Simulation summary

* FePd₃Cu intermetallic (Cmcm, #63), (001) slab, 5.8 Å thin film: GAM electronic density of states near the Fermi level (within about 0.2 eV) 0.835 states/eV per atom, near-EF spin polarization -69.69 %, max. atomic spin moment ms 3.433 Bohr magnetons
* Ru₃Co₂Cu intermetallic (Amm2, #38), (010) slab, 6.6 Å thin film: r²SCAN (remark: doubtful) electronic density of states near the Fermi level (within about 0.2 eV) 0.883 states/eV per atom, near-EF spin polarization -9.48 %, max. atomic spin moment ms 2.100 Bohr magnetons
* ZrV₂Ru₃ intermetallic (P4/mmm, #123), (110) slab, 6.3 Å thin film: LDA electronic density of states near the Fermi level (within about 0.2 eV) 1.115 states/eV per atom
* Ba2Zn2SiSn (P-6m2): HSE06 electronic density of states near the Fermi level (within about 0.2 eV) 0.192 states/eV per atom
* YRh₂As₂ (yttrium rhodium arsenide) (P4/nmm, #129), (100) slab, 4.2 Å thin film: r²SCAN electronic density of states near the Fermi level (within about 0.2 eV) 0.767 states/eV per atom
* Ba₄Mg₃Ag intermetallic (P4/mmm, #123), (110) slab, 8.9 Å thin film: HISS electronic density of states near the Fermi level (within about 0.2 eV) 0.963 states/eV per atom
* Ni2Sn3, (0001) film, about 11 Å thick: SOGGA electronic density of states near the Fermi level (within about 0.2 eV) 0.637 states/eV per atom
* ScPdAuAg (I-4m2), (100) surface, 4.0 Å film: HSE06 (remark: doubtful) electronic density of states near the Fermi level (within about 0.2 eV) 0.412 states/eV per atom
* MnAg3Se4 (I-42m), (100) surface, 14.6 Å film: r²SCAN electronic density of states near the Fermi level (within about 0.2 eV) 0.450 states/eV per atom, near-EF spin polarization 47.27 %, max. atomic spin moment ms 3.537 Bohr magnetons
* CaMgYZn intermetallic (P4mm, #99), (110) slab, 12.6 Å thin film: HSE12s electronic density of states near the Fermi level (within about 0.2 eV) 0.787 states/eV per atom
* ScNb2O6 (P21/c), (001) surface, 5.7 Å film: r²SCAN electronic density of states near the Fermi level (within about 0.2 eV) 0.294 states/eV per atom
* CoTeS (P3m1, #156), nanosheet, 2-layer: rVV10 electronic density of states near the Fermi level (within about 0.2 eV) 0.593 states/eV per atom
* ZrInTe (I4/mmm), (100) surface, 6.0 Å film: HSE06 (remark: doubtful) electronic density of states near the Fermi level (within about 0.2 eV) 0.549 states/eV per atom
* (001) Ag₂PO₄ surface (Fddd, #70), 11.8 Å thin film: PBEsol electronic density of states near the Fermi level (within about 0.2 eV) 0.473 states/eV per atom
* Cu₂Zn₃ intermetallic (Fdd2, #43), (100) slab, 8.7 Å thin film: HSEsol electronic density of states near the Fermi level (within about 0.2 eV) 0.260 states/eV per atom
* Ca₃Pt₂Au intermetallic (Cmmm, #65): optPBE-vdW electronic density of states near the Fermi level (within about 0.2 eV) 0.309 states/eV per atom
* Mg4In3Ga2 (C2/m), (100) surface, 9.2 Å film: HSE06 (remark: doubtful) electronic density of states near the Fermi level (within about 0.2 eV) 0.420 states/eV per atom
* Ti₃In intermetallic (I4/mmm, #139): r²SCAN electronic density of states near the Fermi level (within about 0.2 eV) 0.799 states/eV per atom, Fermi-surface average of vF 2.715 10⁵ m/s
* NbPt₈ intermetallic (I4/mmm, #139): rMS-RPBEl electronic density of states near the Fermi level (within about 0.2 eV) 0.878 states/eV per atom
* Sc₂SiSe (R-3m, #166): HSE06 electronic density of states near the Fermi level (within about 0.2 eV) 0.140 states/eV per atom
* SrLa₄Te₅ (strontium lanthanum telluride) (I4/mmm, #139), (100) slab, 4.5 Å thin film: HSEsol electronic density of states near the Fermi level (within about 0.2 eV) 0.820 states/eV per atom
* Zr2TaSe6 (C2/m), sheet, 2 layers: r²SCAN electronic density of states near the Fermi level (within about 0.2 eV) 0.336 states/eV per atom
* VAgAl₂ intermetallic (P4/mmm, #123), (110) slab, 7.8 Å thin film: r2SCAN+D3(BJ)-ATM electronic density of states near the Fermi level (within about 0.2 eV) 0.477 states/eV per atom
* (11-20) La₂PTe surface (R3m, #160), 12.7 Å thin film: PBEsol electronic density of states near the Fermi level (within about 0.2 eV) 0.565 states/eV per atom